Calculated properties

With DFT-HSE06, we obtain for B_Si at a Si dangling-bond site backed by three O atoms near the SiO2/4H-SiC{0001} interface (4.6 Å into a-SiO2 from interface 1, SiO2/4H-SiC(0001) (Si face)) (remark: one site in one model; shallow levels aren't counted) a stable charge state q for all Fermi levels in the 4H-SiC gap of 0.00 e.